- TaHf6 intermetallic (I4/mmm, tetragonal): PET-MAD-S 1.6 (machine-learned potential) elastic constant C44 66.88 GPa, polycrystalline Poisson's ratio ν (Hill average) 0.323, longitudinal wave speed c_L in a polycrystal 3.087 km s⁻¹, isotropic aggregate V_S 1.580 km s⁻¹, Debye temperature (elastic) 188.8 K
- Sr2PtPd3Ga4 intermetallic (P-4m2, tetragonal): PBEsol electronic density of states near the Fermi level (within about 0.2 eV) 0.593 states/eV per atom
- Rh2Al2Si (rhodium aluminum silicide) (P-3m1, trigonal): LDA electronic density of states near the Fermi level (within about 0.2 eV) 0.394 states/eV per atom
- TiSi (titanium monosilicide) (P4/mmm, tetragonal), using the TiAl cell parameters: r2SCAN theoretical energy band gap 0.00 eV; vs experimental value: unstrained TiSi (Pnma): band gap = 0 eV (metallic, no gap)
- Al2BiO5 (aluminum bismuth oxide) (C2/c, monoclinic): r2SCAN mass density 6.473 g/cm3, mean nearest-neighbor separation 1.926 Å, length of lattice vector a 9.607 Å, b 5.390 Å, c lattice constant 7.257 Å, angle β between the conventional lattice vectors a and c 110.5 deg
- Al1 As2 In4 N3 (Cm, monoclinic), +2% [010] uniaxial strain: PBEsol volume 18.4 Å³/atom
- MoRuCo4 intermetallic (F-43m, cubic): r2SCAN (remark: doubtful) volume 12.0 Å³/atom
- Ca2ScAg4Ge3 (calcium scandium silver germanide) (P-4m2, tetragonal): LDA electronic density of states near the Fermi level (within about 0.2 eV) 0.427 states/eV per atom
- TiIr2Ga intermetallic (Fm-3m, cubic): AM05 electronic density of states near the Fermi level (within about 0.2 eV) 1.316 states/eV per atom, average Fermi velocity 1.840 10⁵ m/s
- Al3 Ge1 Sc2 Si1 (P-1, triclinic), under biaxial strain of +4.5% in the (001) plane, other dimensions fixed: r2SCAN mean nearest-neighbor separation 2.643 Å, distance from germanium to the closest atom in its first coordination shell 2.453 Å, longest Ge bond length in the first coordination shell 3.025 Å
- Mn3FeB3C (Pm), +2.4% biaxial strain in the (001) plane: TASK net spin moment 1.21 μB/atom
- TaMnSe5 (tantalum manganese selenide) (P21/m, monoclinic), ferromagnetic configuration: rVV10 electronic density of states near the Fermi level (within about 0.4 eV) 0.406 states/eV per atom, spin polarisation of the electronic states near the Fermi level 21.82 %, maximum site-projected spin moment 3.428 μB
- CrF6 (R-3), -0.75% biaxial strain in the (11-20) plane: mBEEF theoretical energy band gap 1.91 eV
- CdSiAs2 (Amm2): PET-OMat-S (machine-learned potential) formation energy 0.01 eV atom⁻¹; vs experimental value: CdSiAs2 (I-42d): formation enthalpy = -74.5 kJ/mol
- PtNi2In4 (R-3m), -1.5% uniaxial strain along [0001]: r2SCAN volume 19.2 Å³/atom
- Sc2In3AlN6 (scandium indium aluminum nitride) (P3m1, trigonal), under biaxial strain of +3.6% in the (0001) plane, other dimensions fixed: r2SCAN energy difference ΔE with respect to the unstrained lattice 43.36 meV per atom, mean in-plane stress σ_∥ (positive = tensile) 15.84 GPa